1. orthorhombic Mn5Ge (space group Cmmm): DFT-r2SCAN mean interband ε2 from 800 to 2500 nm 33